Hf3SnS4Se4, sheet / PBEsol / energy of mixing from HfSSe and SnSSe as such sheets: 37.45 meV/atom